First-principles data

Calculations on CCHCHC(a) → 2 CHC(a) over the Al/Ni-terminated NiAl(110) facet with harmonic transition-state theory on r2SCAN+rVV10//rev-vdW-DF2 (remark: the same calculation in rev-vdW-DF2 missed its lab check on barriers) yield a log10 of the forward rate constant in s⁻¹ (200 °C) of -0.4, a log10 of the forward rate constant in s⁻¹ (300 °C) of 1.9, a log10 of the forward rate constant in s⁻¹ (400 °C) of 3.5 and a log10 of the backward rate constant in s⁻¹ (300 °C, per site at unit coverages) of 2.4.

Calculations on the transfer of one O atom from adsorbed cyclo[CH(O)CHCHCHCHCH] to the Ru(10-11) surface to leave adsorbed C6H6 with harmonic transition-state theory on rev-vdW-DF2 (remark: this method missed its lab check on barriers) yield a log10 of the forward rate constant in s⁻¹ (200 °C) of 8.7, a log10 of the forward rate constant in s⁻¹ (300 °C) of 9.5, a log10 of the forward rate constant in s⁻¹ (400 °C) of 10.1 and a log10 of the backward rate constant in s⁻¹ (300 °C, per site at unit coverages) of -1.3.

Calculations on the reaction HI* → H* + I* on Mo(110) precovered with 6.2 I per nm² (1.12 nm² cell) with harmonic transition-state theory on rev-vdW-DF2 (remark: this method missed its lab check on clean surfaces' barriers) yield a log10 of the forward rate constant in s⁻¹ (200 °C) of 12.3, a log10 of the forward rate constant in s⁻¹ (300 °C) of 12.5, a log10 of the forward rate constant in s⁻¹ (400 °C) of 12.6 and a log10 of the backward rate constant in s⁻¹ (300 °C, per site at unit coverages) of -5.1.

Calculations on IrCl(CO)3* + SiH3* → Ir(CO)3* + SiH3Cl* on the Si-terminated IrSi(011) surface (b < a < c) with harmonic transition-state theory on rev-vdW-DF2 (remark: this method missed its lab check on barriers; only an estimate, as no saddle converged; further bonds break past the saddle) yield a log10 of the forward rate constant in s⁻¹ (200 °C, per site at unit coverages) of 2.4, a log10 of the forward rate constant in s⁻¹ (300 °C, per site at unit coverages) of 4.2, a log10 of the forward rate constant in s⁻¹ (400 °C, per site at unit coverages) of 5.4 and a log10 of the backward rate constant in s⁻¹ (300 °C, per site at unit coverages) of 10.4.

Calculations on the reaction Rh(acac)(CO)2* → Rh(CH3C(O)CHC(CH2)O)(CO)2* + H* on Rh(111) precovered with 10.2 H per nm² (1.57 nm² cell, acac: acetylacetonate) with harmonic transition-state theory on rev-vdW-DF2 (remark: this method missed its lab check on clean surfaces' barriers; may be too fast, as any rise to the separated fragments isn't counted) yield a log10 of the forward rate constant in s⁻¹ (200 °C) of 9.3, a log10 of the forward rate constant in s⁻¹ (300 °C) of 9.8, a log10 of the forward rate constant in s⁻¹ (400 °C) of 10.2 and a log10 of the reaction probability per collision from the gas (300 °C, if the layer doesn't block it) of 0.0.

Calculations on the surface reaction AlCl3* + ScBr3* ⟶ AlBrCl3* + ScBr2* on the Al/Sc-terminated Al3Sc(111) slab with harmonic transition-state theory on rev-vdW-DF2 (remark: this method missed its lab check on barriers; only an estimate, as no saddle converged; further bonds break past the saddle) yield a log10 of the forward rate constant in s⁻¹ (200 °C, per site at unit coverages) of -1.5, a log10 of the forward rate constant in s⁻¹ (300 °C, per site at unit coverages) of 1.0 and a log10 of the forward rate constant in s⁻¹ (400 °C, per site at unit coverages) of 2.9.

With harmonic transition-state theory on optB88-vdW//rev-vdW-DF2, we obtain for SiFI3* ⟶ SiFI2* + I* at the Ni-terminated (100) facet of δ-phase Ni2Si (lattice constants b < a < c) (remark: the same calculation in rev-vdW-DF2 missed its lab check on barriers) a log10 of the forward rate constant in s⁻¹ (200 °C) of 12.2, a log10 of the forward rate constant in s⁻¹ (300 °C) of 12.4, a log10 of the forward rate constant in s⁻¹ (400 °C) of 12.5, a log10 of the backward rate constant in s⁻¹ (300 °C, per site at unit coverages) of -4.7 and a log10 of the reaction probability per collision from the gas (300 °C) of 0.0.

With harmonic transition-state theory on rev-vdW-DF2, we obtain for the reaction Ti(N(CH3)2)2* → Ti(N(CH3)2)* + N(CH3)2* on Si/Ti-terminated Ti5Si3(0001) (remark: this method missed its lab check on barriers; the program warned about an electronic state) a log10 of the forward rate constant in s⁻¹ (200 °C) of 5.4, a log10 of the forward rate constant in s⁻¹ (300 °C) of 6.7, a log10 of the forward rate constant in s⁻¹ (400 °C) of 7.6 and a log10 of the backward rate constant in s⁻¹ (300 °C, per site at unit coverages) of 7.0.

With harmonic transition-state theory on rev-vdW-DF2, we obtain for the reaction Al(iPr-amd)(CH3)2* → Al(CH3)2* + iPr-amd* on Cu(111) (iPr-amd: N,N'-diisopropylacetamidinate) (remark: this method missed its lab check on barriers) a log10 of the forward rate constant in s⁻¹ (200 °C) of 2.2, a log10 of the forward rate constant in s⁻¹ (300 °C) of 3.8, a log10 of the forward rate constant in s⁻¹ (400 °C) of 4.9, a log10 of the backward rate constant in s⁻¹ (300 °C, per site at unit coverages) of 9.3 and a log10 of the reaction probability per collision from the gas (300 °C) of -6.8.

With harmonic transition-state theory on optB88-vdW//rev-vdW-DF2, we obtain for the surface reaction Zn(C2H5)(ads) + IrCl3(ads) → Zn(C2H5)Cl(ads) + IrCl2(ads) on Ir(111) (remark: the same calculation in rev-vdW-DF2 missed its lab check on barriers) a log10 of the forward rate constant in s⁻¹ (200 °C, per site at unit coverages) of 6.5, a log10 of the forward rate constant in s⁻¹ (300 °C, per site at unit coverages) of 7.6 and a log10 of the forward rate constant in s⁻¹ (400 °C, per site at unit coverages) of 8.4.

Calculations on the reaction Ir(CH3C(O)CHC(CH2)O)(acac)2* → Ir(acac)2* + CH3C(O)CHC(CH2)O* on Al/Ir-terminated IrAl(110) (acac: acetylacetonate) with harmonic transition-state theory on optB88-vdW//rev-vdW-DF2 (remark: the same calculation in rev-vdW-DF2 missed its lab check on barriers; the barrier may be far too high, as the path may not begin at the reactant's lowest pose; only an estimate, as no saddle converged) yield a log10 of the forward rate constant in s⁻¹ (200 °C) of 13.0, a log10 of the forward rate constant in s⁻¹ (300 °C) of 13.1, a log10 of the forward rate constant in s⁻¹ (400 °C) of 13.1 and a log10 of the backward rate constant in s⁻¹ (300 °C, per site at unit coverages) of 2.5.

Calculations on the decomposition of adsorbed W(N(CH3)2)2 to adsorbed W(N(CH3)2) and adsorbed N(CH3)2 on the (110) surface of tungsten with harmonic transition-state theory on rev-vdW-DF2 (remark: this method missed its lab check on barriers) yield a log10 of the forward rate constant in s⁻¹ (200 °C) of 0.0, a log10 of the forward rate constant in s⁻¹ (300 °C) of 2.3, a log10 of the forward rate constant in s⁻¹ (400 °C) of 3.9 and a log10 of the backward rate constant in s⁻¹ (300 °C, per site at unit coverages) of 9.0.

Calculations on the reaction Co(CH3CH(CH3)NC(CH2)NCH(CH3)CH3)(iPr-amd)* → Co(iPr-amd)* + CH3CH(CH3)NC(CH2)NCH(CH3)CH3* on Si-terminated CoSi2(111) (iPr-amd: N,N'-diisopropylacetamidinate) with harmonic transition-state theory on r2SCAN+rVV10//rev-vdW-DF2 (remark: the same calculation in rev-vdW-DF2 missed its lab check on barriers) yield a log10 of the forward rate constant in s⁻¹ (200 °C) of 6.2, a log10 of the forward rate constant in s⁻¹ (300 °C) of 7.4, a log10 of the forward rate constant in s⁻¹ (400 °C) of 8.3 and a log10 of the backward rate constant in s⁻¹ (300 °C, per site at unit coverages) of -3.9.

With harmonic transition-state theory on r2SCAN+rVV10//rev-vdW-DF2, we obtain for H transfer from adsorbed H2O to the Ni/Si-terminated NiSi(010) surface (unit cell with b < a < c) to give OH* and H* (remark: the same calculation in rev-vdW-DF2 missed its lab check on barriers) a log10 of the forward rate constant in s⁻¹ (200 °C) of 12.9, a log10 of the forward rate constant in s⁻¹ (300 °C) of 12.8, a log10 of the forward rate constant in s⁻¹ (400 °C) of 12.8, a log10 of the backward rate constant in s⁻¹ (300 °C, per site at unit coverages) of 1.3 and a log10 of the reaction probability per collision from the gas (300 °C) of 0.0.

With harmonic transition-state theory on r2SCAN+rVV10//rev-vdW-DF2, we obtain for the dissociation of CH2NH2* into CHNH2* and H* on the Si-terminated TiSi(210) surface (lattice parameters b < c < a) (remark: the same calculation in rev-vdW-DF2 missed its lab check on barriers) a log10 of the forward rate constant in s⁻¹ (200 °C) of 5.1, a log10 of the forward rate constant in s⁻¹ (300 °C) of 6.6, a log10 of the forward rate constant in s⁻¹ (400 °C) of 7.6 and a log10 of the backward rate constant in s⁻¹ (300 °C, per site at unit coverages) of 4.5.

Calculations on *Si3H8 + *Cl → *SiH3SiH2SiH2 + *HCl on the mixed Co/Si-terminated CoSi(100) surface with harmonic transition-state theory on RPBE//rev-vdW-DF2 (remark: an adsorbate has partly split) yield a log10 of the forward rate constant in s⁻¹ (200 °C, per site at unit coverages) of 1.1, a log10 of the forward rate constant in s⁻¹ (300 °C, per site at unit coverages) of 3.2, a log10 of the forward rate constant in s⁻¹ (400 °C, per site at unit coverages) of 4.7 and a log10 of the backward rate constant in s⁻¹ (300 °C, per site at unit coverages) of 8.3.